Calculated properties

* a-SiO2 after densification, reaction Si-O + H2 → Si-H + H-O of one molecule with one Si-O bond, attack on Si bonded to 4 O, cleaving one 1.65 Å bond to O that bridges 2 Si at 124°, site chosen for low product energy: PBE0-D3(BJ) on r²SCAN+rVV10 geometries (remark: barely checked against measurements; the glass is a bond-switching model; probably about 0.2 eV too low, to judge by coupled cluster on molecules) relative TS energy ΔETS (w.r.t. the gas-phase reactant and guest-free glass) 2.15 eV, energy barrier relative to the most stable pre-reaction complex at the bond 1.95 eV
* low-k organosilicate glass (SiCOH) with a 1:3 CH3:Si ratio (Si30C10O55H30 supercell), reaction Si-CH3 + CH3OH → Si-OCH3 + CH4 of one molecule with one Si-CH3 bond, 1.83 Å bond selected for a low-energy activated complex, first shell of 3 O and 1 C for the attacked Si, 3 H and 1 Si for the leaving C, Si–C–neighbor angles 108°, 112°, 113°: rev-vdW-DF2 on r²SCAN+rVV10 geometries (remark: barely checked against measurements; the glass is a bond-switching model; probably about 0.2 eV too low, to judge by coupled cluster on molecules) relative TS energy ΔETS (w.r.t. the gas-phase reactant and guest-free glass) 1.35 eV, energy barrier relative to the most stable pre-reaction complex at the bond 1.82 eV
* slab of Ge(111) whose top-layer atoms are each capped with one H, etch step (*Ge)SiI3 + H(g) → *Ge• + SiHI3(g) (H• breaking the last Si-Ge back bond, from the Si side), 1.25 nm² surface cell: r²SCAN+rVV10 (remark: this method missed its lab check on barriers; a lower path may exist; any barrier to the etchant's arrival is left out; for an etchant aimed at that atom, though a free one may go elsewhere; semilocal DFT tends to lower or remove radicals' barriers) transition-state energy relative to the separated reactants -0.79 eV, backward barrier from the surface-bound products 0.56 eV, effective activation energy Ea,eff (largest rise from any state to any subsequent state, desorption included) 0.42 eV
* hydrogenated amorphous SiCN with 21 atomic percent hydrogen (simulated as Si46N32C26H28), reaction Si-N + H2 → Si-H + H-N of one molecule with one Si-N bond, lowest value found among bonds of this type: r²SCAN on r²SCAN+rVV10 geometries (remark: barely checked against measurements; the glass is a bond-switching model; this glass's gap and easiest reactions may be those of defects; probably about 0.2 eV too low, to judge by coupled cluster on molecules) relative TS energy ΔETS (w.r.t. the gas-phase reactant and guest-free glass) 1.24 eV
* Ga2O3 in the amorphous state, reaction Ga-O + NH3 → Ga-NH2 + H-O of one molecule with one Ga-O bond, single typical site: bond length 1.88 Å, Ga under attack with 4 O neighbors, departing O with 3 Ga neighbors and angles to the bond of 123° and 136°: r²SCAN+rVV10 (remark: barely checked against measurements; a learned potential made the glass; other bonds change too; probably about 0.2 eV too low, to judge by coupled cluster on molecules; the search is unsure in glasses with a metal; the attacked bond doesn't fully break) relative TS energy ΔETS (w.r.t. the gas-phase reactant and guest-free glass) 1.98 eV
* WO3 in the amorphous state, reaction W-O + HF → W-F + H-O of one molecule with one W-O bond, at one 1.71 Å bond picked for a low transition state, with the attacked W bonded to 5 O, and the leaving O to 1 W: r²SCAN on r²SCAN+rVV10 geometries (remark: barely checked against measurements; a learned potential made the glass; its cells are open ones, with large voids; probably about 0.2 eV too low, to judge by coupled cluster on molecules; the search is unsure in glasses with a metal; the attacked bond doesn't fully break; a higher saddle may lie on the way) relative TS energy ΔETS (w.r.t. the gas-phase reactant and guest-free glass) -0.39 eV, energy barrier relative to the most stable pre-reaction complex at the bond 0.06 eV
* amorphous SiC:H dielectric whose H atomic fraction is 42% (represented by Si40C44H60), reaction Si-H + CH3OH → Si-OCH3 + H2 of one molecule with one Si-H bond, one typical 1.49 Å Si–H bond, bonded neighbours: 1 H and 3 C for the target Si, 1 Si for the outgoing H: r²SCAN on r²SCAN+rVV10 geometries (remark: barely checked against measurements; the glass is a bond-switching model; probably about 0.2 eV too low, to judge by coupled cluster on molecules) relative TS energy ΔETS (w.r.t. the gas-phase reactant and guest-free glass) 2.88 eV, energy barrier relative to the most stable pre-reaction complex at the bond 1.91 eV
* Al2SiO5 in the amorphous state, reaction Si-O + H2 → Si-H + H-O of one molecule with one Si-O bond, one bond chosen as representative, 1.61 Å long, coordination 4 O at the attacked Si and 2 Si at the leaving O, angle at that O 144°: PBE0-D3(BJ) on r²SCAN+rVV10 geometries (remark: barely checked against measurements; a learned potential made the glass; other bonds change too; probably about 0.2 eV too low, to judge by coupled cluster on molecules; the search is unsure in glasses with a metal) relative TS energy ΔETS (w.r.t. the gas-phase reactant and guest-free glass) 2.63 eV, energy barrier relative to the most stable pre-reaction complex at the bond 2.79 eV
* amorphous GeS2, reaction Ge-S + H2 → Ge-H + H-S of one molecule with one Ge-S bond, lowest found in a search over such bonds: r²SCAN on r²SCAN+rVV10 geometries (remark: barely checked against measurements; a learned potential made the glass; probably about 0.2 eV too low, to judge by coupled cluster on molecules; a higher saddle may lie on the way) relative TS energy ΔETS (w.r.t. the gas-phase reactant and guest-free glass) 0.68 eV
* MgSiO3 in the amorphous state, reaction Si-O + H2 → Si-H + H-O of one molecule with one Si-O bond, for one 1.56 Å Si–O bond chosen for a low-energy transition state, attacked Si bonded to 4 O, leaving O bonded to 1 Si and 1 Mg with a bond angle of 144°: PBE0-D3(BJ) on r²SCAN+rVV10 geometries (remark: barely checked against measurements; a learned potential made the glass; probably about 0.2 eV too low, to judge by coupled cluster on molecules; the search is unsure in glasses with a metal; the attacked bond doesn't fully break) relative TS energy ΔETS (w.r.t. the gas-phase reactant and guest-free glass) 1.56 eV
* Si(110) whose top-layer Si atoms each carry one H, etch step (*Si)(*SiH)2SiI + I(g) → (*SiH)2SiI2 + *Si• (I• breaking the Si-Si back bond), 1.25 nm² surface cell: HSE06-D3(BJ)//r²SCAN+rVV10 (remark: this method missed its lab check on barriers; semilocal DFT tends to lower or remove radicals' barriers; without the halogen atom's spin-orbit coupling) transition-state energy relative to the separated reactants 0.19 eV
* porous low-k organosilicate glass (SiCOH) with two methyl groups per three Si atoms (simulated as Si27C18O45H54), reaction Si-CH3 + HBr → Si-Br + CH4 of one molecule with one Si-CH3 bond, attack at the Si of one SiO3C1 unit, 1.84 Å bond taken as typical, leaving C attached to 3 H and 1 Si at 110°, 111° and 111° to this bond: r²SCAN+rVV10 (remark: barely checked against measurements; the glass is a bond-switching model; probably about 0.2 eV too low, to judge by coupled cluster on molecules) relative TS energy ΔETS (w.r.t. the gas-phase reactant and guest-free glass) 1.47 eV, energy barrier relative to the most stable pre-reaction complex at the bond 1.86 eV